DFT results

* Ru(0001) (clean surface), reaction C8H10N* + H2O → PhNMe2 + OH* at a full inhibitor layer of N,N-dimethylaniline (bound by PhNMe2 → C8H10N* + ½ H2; 1.9 per nm²), 1.57 nm² supercell, gas pressure 10 Pa: transition-state theory on optB88-vdW//r2SCAN+rVV10 (remark: r2SCAN+rVV10 missed its lab check on layers' densities and losses; a higher saddle may lie on the way) activation energy of the reaction from the adsorbed state, from the local Arrhenius slope at 250 °C 0.97 eV, log10 of the surface reaction rate constant relative to the adsorbed state, k in s⁻¹, T = 250 °C 1.0, lg(k<sub>rev</sub>/s⁻¹), T = 250 °C 2.0, log10 of the reaction probability per impingement at T = 250 °C -10.4
* amorphous MoO3 with 4.1 OH per nm² (a model of molybdenum's native oxide), HfCl4 adsorbed on a full inhibitor layer of ethanol (bound by EtOH + OH* → C2H5O* + H2O; 3.4 per nm²), 1.46 nm² cell: rev-vdW-DF2//r2SCAN+rVV10 (remark: not checked against measurements; one patch of a glass that a learned potential made) molecular adsorption energy (negative if bound) -1.44 eV
* amorphous SiO<sub>2</sub> with 4.1×10¹⁴ OH/cm², reaction O-[C5H10F3Si]* + MoCl5 → O-MoCl4* + [C5H10F3Si]Cl at a full inhibitor layer of (dimethylamino)dimethyl(3,3,3-trifluoropropyl)silane (bound by SiMe2(C2H4CF3)(NMe2) + H* → SiC5H10F3* + C2H7N; 2.1 per nm²), less one molecule per cell,, 1.45 nm² supercell, gas pressure 10 Pa: transition-state theory on r2SCAN+rVV10 (remark: not checked against measurements; one patch of a glass that a learned potential made; the slab has a lower form; with estimated vibrations) log10 of the net turnover frequency in s⁻¹ at 250 °C, neglecting competing reactions -14.6, log10 of the net turnover frequency in s⁻¹ at 400 °C, neglecting competing reactions -11.6, log10 of the net turnover frequency in s⁻¹ at 550 °C, neglecting competing reactions -9.6
* W(110) (clean surface), reaction SiH2I2 → SiH2I* + I* at a full inhibitor layer of butanethiol (bound by BuSH → C4H9S* + ½ H2; 6.1 per nm²), 1.48 nm² supercell, gas pressure 10 Pa: transition-state theory on r2SCAN+rVV10 (remark: not checked against measurements; a higher saddle may lie on the way; from a constrained structure, not a true saddle; the inhibitors move aside, over an unknown barrier; the top may be a constrained point on the way into the layer; with estimated vibrations) log10 of the pre-exponential factor for the reaction from the adsorbed state in s⁻¹ at 400 °C 12.9
* amorphous HfO<sub>2</sub> with 6.7×10¹⁴ OH/cm², reaction O-H* + InCp → O-In* + CpH (InCp = (cyclopentadienyl)indium) at a full inhibitor layer of (dimethylamino)trimethylsilane (bound by SiMe3(NMe2) + H* → SiC3H9* + C2H7N; 2.5 per nm²), 1.19 nm² of surface per supercell: rev-vdW-DF2//r2SCAN+rVV10 (remark: not checked against measurements; one patch of a glass that a learned potential made) E<sub>TS</sub> relative to the separated reactants 0.64 eV, activation energy from the adsorbed state 1.18 eV, change in transition-state energy on inhibition, inhibited minus uninhibited, most favourable site on each surface 0.65 eV, reaction energy to the adsorbed products, relative to the separated reactants -0.25 eV, reaction energy from the separated reactants to the separated products 0.15 eV
* Cu(111) (clean surface), reaction [C2H3O2]* + HfCpCl3 → Cl* + [C2H3O2]Hf(C5H5)Cl2* (HfCpCl3 = trichloro(cyclopentadienyl)hafnium) at a full inhibitor layer of acetic acid (bound by AcOH → C2H3O2* + ½ H2; 6.7 per nm²), 1.48 nm² of surface per supercell: optB88-vdW//r2SCAN+rVV10 (remark: not checked against measurements) E<sub>TS</sub> relative to the separated reactants 0.47 eV, activation energy from the adsorbed state 1.02 eV, reaction energy to the adsorbed products, relative to the separated reactants -0.88 eV
* Si(100)-(2×1), with one NH2 and one H on each dimer, and every NH2 on the same side of the row, reaction Si-H* + MoCl5 → Si-Cl* + MoHCl4, 1.18 nm² cell: optB88-vdW//r2SCAN+rVV10 (remark: not checked against measurements) reaction energy to the adsorbed products, relative to the separated reactants -0.95 eV, reaction energy from the separated reactants to the separated products -0.25 eV, desorption energy of the gaseous by-product 0.70 eV
* hydroxylated monoclinic ZrO2(-111), with 4.5 bridging OH per nm², reaction O-H* + MoCl5 → O-MoCl4* + HCl at a full inhibitor layer of ethanol (bound by EtOH + OH* → C2H5O* + H2O; 4.5 per nm²), less one molecule per cell,, 1.33 nm² cell, gas at 10 Pa: transition-state theory on HSE06-D3(BJ)//r2SCAN+rVV10 (remark: not checked against measurements; with estimated vibrations) log10 of the net turnover frequency in s⁻¹ at 250 °C, neglecting competing reactions 4.1, log10 of the net turnover frequency in s⁻¹ at 400 °C, neglecting competing reactions 4.1, log10 of the net turnover frequency in s⁻¹ at 550 °C, neglecting competing reactions 4.0
* amorphous Si3N4 with 4.3 NH2 and 4.3 NH per nm², reaction N-H* + HfCp(NMe2)3 → N-Hf(C5H5)(NMe2)2* + HNMe2 (HfCp(NMe2)3 = (cyclopentadienyl)tris(dimethylamido)hafnium) at a full inhibitor layer of octylphosphonic acid (bound by OctPO3H2 + NH2* → PC8H18O3* + NH3; 4.3 per nm²), less one molecule per cell,, 1.16 nm² cell, gas at 10 Pa: transition-state theory on rev-vdW-DF2//r2SCAN+rVV10 (remark: not checked against measurements; from a constrained structure, not a true saddle; its edge-sharing tetrahedra may be unusually reactive; one patch of a glass that a learned potential made; the final products' energy is unknown; the reference layer relaxed to a lower form; the slab has a lower form; with estimated vibrations) log10 of the net turnover frequency in s⁻¹ at 150 °C, neglecting competing reactions -76.9, log10 of the net turnover frequency in s⁻¹ at 250 °C, neglecting competing reactions -63.0, log10 of the net turnover frequency in s⁻¹ at 350 °C, neglecting competing reactions -53.6
* OH-functionalized 4H-SiC(0001) with one group on each top-layer Si atom, reaction Ru(PhEt)(Et-chd) → Ru(PhEt)* + Et-chd (with further changes of bonds; Ru(PhEt)(Et-chd) = (1-ethyl-1,4-cyclohexadiene)(ethylbenzene)ruthenium), 0.98 nm² supercell, gas pressure 10 Pa: transition-state theory on rev-vdW-DF2//r2SCAN+rVV10 (remark: this method missed its lab check on sticking probabilities; a lower path may exist; crowded by its periodic images; from a constrained structure, not a true saddle; on the hexagonally stacked one of this polytype's two terraces; other bonds change too; with estimated vibrations) log10 of the net turnover frequency in s⁻¹ at 150 °C, neglecting competing reactions -26.0, log10 of the net turnover frequency in s⁻¹ at 250 °C, neglecting competing reactions -21.3, log10 of the net turnover frequency in s⁻¹ at 350 °C, neglecting competing reactions -18.1, log10 of the net turnover frequency in s⁻¹ at 450 °C, neglecting competing reactions -15.7
* amorphous Al<sub>2</sub>O<sub>3</sub> with an OH density of 7.2 nm⁻², functionalized through Ru(chd)(CO)<sub>3</sub> → Ru(chd)(CO)<sub>2</sub>* + CO, chd = cyclohexadiene, reaction Ru(chd)(CO)2* + H2 → RuH(CO)2(chd·H)* (and then RuC8H10O2 leaves to the gas), 1.11 nm² of surface per supercell: r2SCAN+rVV10 (remark: not checked against measurements; one patch of a glass that a learned potential made; the path runs on past a lower product; the slab has a lower form) reaction energy to the adsorbed products, relative to the separated reactants 0.50 eV, reaction energy from the separated reactants to the separated products 1.50 eV, desorption energy of the gaseous by-product 1.00 eV
* clean TiN(100) surface, reaction Ru(acac)2(CO)2 → C12H13O6Ru* + H* (by C-H scission, with the H going to the surface's N; Ru(acac)2(CO)2 = bis(acetylacetonato)dicarbonylruthenium) at a full inhibitor layer of bis(dimethylamino)dimethylsilane (bound by SiMe2(NMe2)2 → SiC4H12N* + C2H6N*; 1.1 per nm²), less one molecule per cell,, 1.78 nm² of surface per supercell: r2SCAN+rVV10 Bader charge of the reacting Ti atom at the transition state 1.84 e, Bader charge of the reacting N atom at the transition state -1.73 e, Bader charge of the reacting C atom at the transition state -0.22 e, Bader charge of the reacting H atom at the transition state 0.34 e
* bare cubic TaN(100), distorted, reaction aniline → NHPh* + H* (by N-H scission, with the H going to the surface's N), 1.54 nm² cell: RPBE//r2SCAN+rVV10 (remark: not checked against measurements; a structure isn't fully relaxed; its electronic state is in doubt; the ideal slab's distortion is peculiar to this cell) ΔE<sub>rxn</sub> (separated reactants → adsorbed products, surface annealed) -0.21 eV
* Mo(110) (clean surface), reaction C5H13O2Si* → C3H7* + C2H6O2Si* at a full inhibitor layer of trimethoxy(propyl)silane (bound by Si(nPr)(OMe)3 → SiC5H13O2* + CH2O* + ½ H2; 2.0 per nm²), 1.54 nm² of surface per supercell: transition-state theory on optB88-vdW//r2SCAN+rVV10 (remark: r2SCAN+rVV10 missed its lab check on layers' densities and losses; a higher saddle may lie on the way; other bonds change too; the product can fall back, so it assumes a further step that takes 1 s; the products may lie far above their lowest places; with estimated vibrations) log10 of the net turnover frequency in s⁻¹ at 150 °C, neglecting competing reactions -4.8
* GaN(0001) with 75% of the surface Ga atoms bearing OH and 25% bearing H<sub>2</sub>O, reaction O-H* + MoO2Cl2 → O-MoO2Cl* + HCl, 1.05 nm² of surface per supercell: rev-vdW-DF2//r2SCAN+rVV10 (remark: r2SCAN+rVV10 missed its lab check on barriers; a lower path may exist; other bonds change too; the polar slab has an unscreened field; the slab has a lower form) E<sub>TS</sub> relative to the separated reactants -0.12 eV
* H-covered Si<sub>0.5</sub>Ge<sub>0.5</sub>(100)-(2×1) in which both atoms of every dimer carry one H each, reaction Ge-H* + Si3H8 → Ge-SiH2(SiH3)* + SiH4, 1.22 nm² of surface per supercell: rev-vdW-DF2//r2SCAN+rVV10 (remark: r2SCAN+rVV10 missed its lab check on barriers; one random arrangement of the alloy) activation energy from the adsorbed state 1.82 eV, E<sub>TS</sub> relative to the separated reactants 1.37 eV